Computed values

An O atom (neighbours Ga at 1.87 Å (which has 4 O), Ga at 1.91 Å (5 O), In at 2.14 Å (4 O); 3.65 Å from the defect) at an O vacancy (charge 0; the missing O was bonded to 2 In and 2 Zn; nearest metals In at 2.1 Å, In at 2.1 Å, Zn at 2.5 Å, Zn at 2.6 Å and Ga at 3.7 Å) in a-InGaZnO4 at a low density of 5.24 g/cm³ was studied in r²SCAN ΔSCF (remark: not checked against measurements; a learned potential made the glass; includes a lasting rearrangement of the glass), where its O 1s BE shift vs. mean O BE of the defect-free film equals -0.52 eV.